Simulation summary

With r²SCAN+U, we obtain for Ba2YCoO5 [#4] a hole effective mass at 14 degrees from the direction perpendicular to the ab plane of 18 mₑ, an effective hole mass parallel to b of 30 mₑ and an effective mass of holes at 14° to the a-axis of 33 mₑ. Calculations on ScTaSbO6 [P42nm] with r²SCAN yield a ρλ figure of merit along the worst transport axis of 50.5 ×10⁻¹⁶ Ω m². Calculations on Y2Ir [Pnma] with r²SCAN yield a L* (CIELAB colour) of 74, a colour parameter a* of 1, a CIELAB b* (+ yellow, − blue) of 2 and a CIELAB chroma of 2. Calculations on Ni14GeSb [P4/mmm] with r²SCAN yield an E_form of -0.04 eV atom⁻¹. Calculations on ZnO [#156] with r²SCAN yield a m*_DOS (electrons) of 0.19 mₑ, a NC (300 K) of 2.1e+18 cm^-3, an energy offset of the second conduction band from the first of 1.25 eV, an effective mass (holes) of 2.1 mₑ, a mdh* of 3.1 mₑ and an effective density of states in the valence band at 300 K of 1.3e+20 cm^-3. Experiment gives ZnO (P63mc) a hole mass of 0.59 m_e (overall value). With r²SCAN shifted to the HSE06 gap, we obtain for Ag2MgP2S6 [#15] an absorption threshold for vertical transitions at α = 1 μm⁻¹ of 3.91 eV, a calculated excess of the optical onset over the energy gap of 0.37 eV, an absorption threshold for vertical transitions at α = 10 μm⁻¹ of 4.13 eV, a direct optical absorption coefficient α at λ = 589 nm of 0.00 per μm and a limiting efficiency of a 0.5-micrometre-thick solar cell based on the direct absorption spectrum of 0.2 %. Calculations on Ta14NbRu [Cmmm] with r²SCAN yield an average QTAIM atomic volume of Ta of 17.6 Å³, an average QTAIM atomic volume of Nb of 16.4 Å³ and an average QTAIM atomic volume of Ru of 20.6 Å³. Calculations on AgAuZnGa [#216] with r²SCAN yield an occupation n_4s per Ga atom of 1.5, a band center ε_4s − EF of occupied Ga states of -6.80 eV, an occupation n_4p per Ga atom of 2.9 and a band center ε_4p − EF of occupied Ga states of -4.05 eV.